## trigonal HfSSe (space group P3m1, No. 156), 2D form, N = 2 layers
PBE0@PBE results
E_vac − E_VBM: 6.5 eV

## orthorhombic GeTe (001) (space group Pnma, No. 62), film 6.4 angstroms in thickness
DFT (LDA) results
E_vac − E_VBM: 5.0 eV